Calculated properties

SnICl [Pmn21] by rev-vdW-DF2 -> volume per atom 31.1 Å³ per atom
K2BeF4 [Pnma] by r2SCAN+rVV10 -> lowest zone-centre optical mode frequency 60 cm⁻¹, highest zone-centre phonon wavenumber with the longitudinal-optical (LO) correction 911 cm⁻¹
triclinic hilgardite (Ca2B5O9Cl·H2O) [P1] by at 1064 nm, r2SCAN carried to HSE06's gap by Miller's rule -> d_max at 1064 nm for E(2ω) ∥ E(ω) 1.03 pm/V, powder SHG coefficient at 1064 nm 0.76 pm/V, d_eff²/n³ for phase-matched SHG at 1064 nm 0.17 pm²/V², d_eff (1064 nm, best phase-matching direction) 0.84 pm/V
BeO [Pnnm] by r2SCAN -> total magnetic moment per atom 0.00 Bohr magnetons per atom
Ag2TiOF4 [Pnma] by r2SCAN+rVV10 -> ΔE_f -2.40 eV/atom
RbReO3 [Pm-3m] by r2SCAN (remark: the magnetic order is undecided) -> total magnetic moment per atom 0.00 Bohr magnetons per atom
aktashite (Cu6Hg3As4S12) by HSE06 with spin-orbit coupling -> α_R (VBM, HSE06) 0.06 eV Å, HSE06 overall share of conduction-band-edge spins along a single axis 50 %, difference between the minimum direct gap and the fundamental gap (HSE06+SOC) 0.00 eV, HSE06 overall share of valence-band-edge spins along a single axis 41 %, valence-band-edge valley splitting calculated with HSE06 0.000 meV
CoSiP3 [P21] by r2SCAN -> ρ 4.07 g cm⁻³, signed distance to the hull of all other phases (positive above) 135 meV per atom, cohesive energy of the solid 4.20 eV/atom
BaSrAl4 [F-43m], wavelength: 633, thickness: 10 by PBE, from the optical spectrum -> Drude plasma frequency 4.69 eV
Ba2ZrTiO6 [Fm-3m] by r2SCAN -> ΔE_f -3.50 eV/atom
VO2F [Pc] by r2SCAN -> ρ 3.30 g cm⁻³, signed distance to the hull of all other phases (positive above) -2 meV per atom, cohesive energy of the solid 5.44 eV/atom
RbTlH2S2 [I4/m] by HSE06 -> theoretical smallest direct band-gap energy E_g,dir 3.03 eV, ρ 4.09 g cm⁻³, signed distance to the hull of all other phases (positive above) 14 meV per atom